Calculated properties

- reaction Mo(CH3C(CH2)(CH3)N)((CH3)3CN)* → Mo((CH3)3CN)* + CH3C(CH2)(CH3)N* on Mo/Si-terminated tetragonal MoSi2(110): harmonic transition-state theory on optB88-vdW//rev-vdW-DF2 (remark: the same calculation in rev-vdW-DF2 missed its lab check on barriers) log10 of the forward rate constant in s⁻¹ (200 °C) -2.9, log10 of the forward rate constant in s⁻¹ (300 °C) -0.1, log10 of the forward rate constant in s⁻¹ (400 °C) 1.9, log10 of the backward rate constant in s⁻¹ (300 °C, per site at unit coverages) 6.0